Calculated properties

formula	space group	system	functional	remark	result
V_O defect in the vicinity of the interface between Al2O3 and the In-terminated (001) surface of InAs	-	4.5 Å into the amorphous Al2O3 from interface 2, the lower cation-terminated (001) face of InAs against Al2O3, at a site bonded to 3 Al	HSE06	one site in one model	spin-only total magnetic moment of the supercell, charge state +1 1 μ_B; d_min(Al–Al) across the vacancy, q = +1 3.08 angstrom; Hirshfeld spin moment of the Al atom carrying the most spin, charge state +1 0.33 μ_B
polar orthorhombic (Pca21) HfO2 with Li on 6.25% of the cation sites and compensating vacancies on 4.69% of the O sites	-	stress-free, one quasi-random Hf30Li2O61 cell, uniform polarization reversal through the tetragonal structure	r2SCAN+rVV10	the tetragonal structure is distorted	mean anion travel with respect to the cation sublattice 0.446 angstrom; effective anion charge averaged over the switching path -1.95 e
SiH3N(CH3)2(ads) on Si-terminated t-MoSi2(112) (Mo precoverage = 19.4 nm⁻²)	-	1.24 nm² cell	RPBE//rev-vdW-DF2	the same calculation in rev-vdW-DF2 missed its lab check on clean surfaces; the surface itself rearranges; the layer rearranges into a lower form than its reference; an adsorbed state may be short-lived; it may split as it lands	energy of adsorption (negative = exothermic) -2.71 eV
TiAl	P4/mmm, #123	Cl at a vacancy trap on the Al sublattice	r2SCAN+rVV10 on rescaled r2SCAN geometries	not checked against measurements; run without spin, though r2SCAN would give the crystal moments	common logarithm of the vacancy content per matrix atom that puts half of the Cl in Cl–vacancy complexes at 100 °C -48.4; common logarithm of the vacancy content per matrix atom that puts half of the Cl in Cl–vacancy complexes at 400 °C -27.2; common logarithm of the vacancy content per matrix atom that puts half of the Cl in Cl–vacancy complexes at 800 °C -17.4
aqueous species Co(C2H8N2)2(H2O)2³⁺	-	octahedral, singlet, ligand bound by 4 amine N; ligand, in any protonation state: ethylenediamine	ωB97M-V/SMD//B3LYP-D4 with no outer waters	-	minimum ligand amine N–Co bond order (Wiberg) 0.40; max WBI(Co–N_amine) to the ligand 0.49; Co–O(water) Wiberg bond order 0.26
V_O + H near the interface of a-HfO2 on a-SiO2	-	1.5 Å into the amorphous SiO2 from interface 1	HISS	one site in one model; the passivant doesn't stay bonded at the defect; its depth differs with its charge; the same calculation in HSE06 missed its lab check	(+3/+1) charge transition level above the a-HfO2 VBM 2.77 eV
unmodified rhenium (0001)	-	ordered monolayer of the amine C4H11N (R-NH2 → RNH2*, R = butyl), 3.81 molecules per nm², 1 per cell	rev-vdW-DF2	this kind of calculation missed its lab check; such tilts were far too large	angle between the chain axis and the surface normal 54 deg
amorphous 1:1:2 indium-gallium-zinc oxide	-	O atom (bonded to 1 In, 1 Ga and 1 Zn; 3.09 Å from the defect) at interstitial H (charge -1; as H on metal; nearest metals Zn at 1.6 Å, Ga at 1.8 Å, Zn at 2.9 Å, Ga at 3.0 Å and Ga at 3.3 Å)	HSE06 on r2SCAN geometries	such values missed their lab check; a learned potential made the glass; usually not the lowest form at this charge; includes a lasting rearrangement of the glass	electric quadrupole coupling constant C_Q of the O-17 nucleus 4.71 MHz
reactant complex of the gas-phase protolysis TiCpCl3 + N2H4 → Ti(NH2NH)Cl3 + CpH	-	singlet	ωB97X-D3(BJ)	-	entropy relative to the separated reactants at 298 K and 1 bar -190.5 J/(mol K); net Hirshfeld charge on the first reactant moiety -0.21 e
amorphous 2:1:3 indium-gallium-zinc oxide	-	Ga atom (bonded to 4 O; 3.69 Å from the defect) at an O vacancy holding two H (charge 0; as two H on metals; the missing O was bonded to 2 In and 2 Zn; nearest metals In at 2.2 Å, In at 2.2 Å, Zn at 2.4 Å, Zn at 3.1 Å and Zn at 3.1 Å)	LAK on r2SCAN geometries	such values missed their lab check; a learned potential made the glass	⁷¹Ga quadrupole coupling constant (C_Q) 8.1 MHz
V_O in an Mo(110)/m-HfO2(010)/Mo(110) stack	-	4.1 Å from the electrode's outer plane at interface 2, in the monoclinic HfO2, at a site bonded to 4 Hf, 9.4×10¹³ per cm²	HSE06	one site in one model; only metastable here; only its sign was checked against measurements	change in n-type Schottky barrier height, ΔSBH_n (positive with rising EWF) 0.01 eV
wurtzite ZnO	P63mc	N on O's site next to S on O's site, charge +2, C1 symmetry, atom: the defect's S, with 1 N and 3 Zn as neighbours	r2SCAN	-	on-site IFC along the stiffest principal axis (rest of the lattice fixed) 21.1 eV/Å²; self-force constant along the middle principal axis with the rest of the lattice frozen 11.6 eV/Å²; minimum principal value of the onsite force-constant tensor Φ_ii (all other atoms clamped) 6.95 eV/Å²
Mo(110) (clean surface)	-	Cl atom (in Cl4Ta; bonded to Ta, and to Mo of the surface; one of 2 alike) of the adsorbed product of the step TaCl5 → TaCl4* + Cl*, coverage 0.89 per nm²	r2SCAN ΔSCF on r2SCAN+rVV10 geometries	not checked against measurements; the product may have lower forms	ΔE_B(Cl 2p3/2) + Φ(adsorbate-free surface), relative to the average over 5 Cl bonded to Ta in gaseous TaCl5 -2.23 eV; initial-state part of the Cl 2p3/2 shift (relative to Cl bonded to Ta in gaseous TaCl5, a mean over 5 such atoms, after adding the adsorbate-free surface's work function) 0.08 eV; final-state (screening) part of the Cl 2p3/2 shift (relative to Cl bonded to Ta in gaseous TaCl5, a mean over 5 such atoms, after adding the adsorbate-free surface's work function) -2.31 eV
O_i defect in amorphous In-Ga-Zn oxide, cation ratio In:Ga:Zn = 2:1:2	-	at a site where it rests at charge 0 as a peroxide ion, with O bonded to Zn at 1.94 Å, Zn at 1.95 Å, and O bonded to Ga at 1.90 Å, Zn at 2.10 Å, Fermi level at the conduction band minimum, against ½O2	HISS	a learned potential made the glass; not checked against measurements, and a related check on crystals missed; a single hole may be bound too weakly; one site in one model; includes a lasting rearrangement of the glass; a lower form of another sort isn't counted	E_f (q = -1) 0.07 eV
(0001) face of beta-Si3N4 bearing 6.0 OH and 6.0 NH species per square nanometre	-	surface O atom (bonded to Si, and to Si of the adsorbate; accepting an H bond from N; level with the adsorbate-free surface's top heavy atom) beside intact adsorbed Si2Cl6, coverage 0.67 per nm²	r2SCAN on r2SCAN+rVV10 geometries	the surface is metastable, as it has a lower form; partly dissociated, with a bond stretched by over 18%; a bond of the surface opens	O Bader charge (ground state) -1.64 e; net Bader charge of the core-ionized oxygen atom, core-hole charge included -0.95 e
MoP	P-6m2, #187	germanium dopant on a molybdenum site	PBEsol on r2SCAN geometries	not checked against measurements	solution energy of Ge relative to bulk Ge and bulk Mo 3.97 eV
nonpolar orthorhombic Pbcn polymorph of Hf0.75Zr0.25O2 at an Mg cation fraction of 6.25% and a compensating O-vacancy site fraction of 3.12%	-	stress-free, one quasi-random Hf23Zr7Mg2O62 cell	r2SCAN+rVV10	-	effective coordination number of oxygen 2.9; average length of bonds to O 2.076 angstrom
rhombohedral perovskite LaAlO3	-	complex of a hafnium dopant on an aluminum site and a strontium dopant on a lanthanum site, charge 0	r2SCAN	-	mean Bader charge on the 2 O atoms in the lower-valued of 2 groups at 3.3 Å from the defect centre -1.56 e; partial charge q from Bader analysis of one O atom 3.3 Å away from the defect center, the higher in signed value of 2 types there -1.46 e; q_Bader(O) for one atom 3.4 Å from the defect center -1.46 e; q_Bader(O) for one atom 4.0 Å from the defect center -1.57 e; q_Bader(O) for one atom 4.1 Å from the defect center -1.57 e; q_Bader(O) for one atom 4.2 Å from the defect center -1.56 e
a single Pt adatom at an A step (with a square microfacet) of Ag(111)	-	-	transition-state theory on r2SCAN+rVV10	this method missed its lab check on barriers; the adatom is metastable, as it's lower once it enters or rearranges the surface; the prefactor is assumed, and may be tenfold off; only a scale, as the barrier is under 3 kT	step-edge exchange rate per path for adatom descent at 25 °C 9.1e+10 s⁻¹; step-edge exchange rate per path for adatom descent at 100 °C 1.6e+11 s⁻¹; step-edge exchange rate per path for adatom descent at 250 °C 2.9e+11 s⁻¹; step-edge exchange rate per path for adatom descent at 400 °C 4.1e+11 s⁻¹
gaseous Ga(CH2Ph)Cl2	-	name: (benzyl)dichlorogallium	binary-encounter-Bethe (BEB) theory on G0W0 levels//ωB97X-D3(BJ)	not checked against measurements	σ_ion (total, electron impact, 10 eV) 0.266 Å²; σ_ion (total, electron impact, 12 eV) 1.09 Å²; σ_ion (total, electron impact, 15 eV) 4.14 Å²; σ_ion (total, electron impact, 20 eV) 10.0 Å²; σ_ion (total, electron impact, 30 eV) 18.2 Å²; σ_ion (total, electron impact, 50 eV) 24.6 Å²
bare anatase TiO2(101)	-	F atom (in ClF2; bonded to Cl; F-Cl 1.73 Å) of reacted ClF3 (split into ClF2 (on O) and F (on Ti)), coverage 0.86 per nm²	r2SCAN ΔSCF on r2SCAN+rVV10 geometries	not checked against measurements; other products may be lower	core-level F 1s binding-energy shift relative to F bonded to Cl in gaseous ClF3, a mean over 3 such atoms -3.34 eV; initial-state effect on the fluorine 1s binding-energy shift with respect to F bound to Cl in gas-phase ClF3, an average over 3 such atoms -1.21 eV; screening-induced part of the F 1s core-level shift relative to the average of 3 F atoms bonded to Cl in free ClF3 molecules -2.13 eV
elementary step Nb(CH3)3Cl2* → Nb(CH3)3Cl* + Cl* on NbSi2(10-12) (Si termination) with CH3 pre-adsorbed at 6.5 per nm²	-	1.53 nm² cell	r2SCAN+rVV10//rev-vdW-DF2	the same calculation in rev-vdW-DF2 missed its lab check on clean surfaces' barriers; the barrier may be far too high, as the path may not begin at the reactant's lowest pose; the surface itself rearranges; the layer rearranges into a higher form than its reference, and a lower one may exist; may include a further rebuilding of the surface; no saddle was found on the path; it binds differently on the clean surface	gas-referenced peak energy of the proposed pathway relative to that on the bare surface 2.76 eV
the reactant complex of the gas-phase ligand exchange B(CH3)3 + SiH3N(CH3)2 → B(CH3)2(N(CH3)2) + SiH3CH3	-	singlet	ωB97X-D3(BJ)	-	entropy relative to the separated reactants at 298 K and 1 bar -217.5 J/(mol K); net Hirshfeld charge on the first reactant moiety -0.35 e
hydroxylated (101) surface of α-cristobalite SiO2 with 4.9 single silanol groups nm⁻²	-	etch step (*O)3SiF + HF(g) + H2O(g) → (*O)2SiF2 + *OH + H2O(g) (HF breaking the Si-O back bond, with H2O as the proton's relay; biaxially strained by +4%), 1.76 nm² cell	transition-state theory on rev-vdW-DF2//r2SCAN+rVV10	r2SCAN+rVV10 missed its lab check on barriers	log10 of the first-order rate constant in s⁻¹ for reaction of the adsorbed reactant at 25 °C -6.6; log10 of the first-order rate constant in s⁻¹ for reaction of the adsorbed reactant at 250 °C 1.2; log10 of the first-order rate constant in s⁻¹ for reaction of the adsorbed reactant at 600 °C 5.3